Simulation summary

Within PBEsol+DMFT, a (100) film of Zr2Co2Sn (about 11 Å thick (on the ordered crystal's own axes), with Ir for the outermost Co) is found to have a largest persistent d-electron local moment in the paramagnet of 0.142 μB, a largest unscreened (instantaneous) d-shell local moment of 1.424 μB and a ratio of the quasiparticle effective mass to the band mass of 1.142.

Within optPBE-vdW, a tetragonal Ni8Al(001) slab in I4/mmm (thickness t = 7.0 Å) (remark: doubtful: it includes the strain energy of another functional's geometry) is found to have a surface energy per unit area of 2.29 J m-2.

Within EAM (force field), orthorhombic Pt2AuCu3Pd2 in Fmmm is found to have a bulk modulus K of 186 GPa.

Within DFT-r2SCAN, rhombohedral V3Cr3Pd2 in R32 (remark: doubtful) is found to have a calculated band-gap energy of 0.00 eV.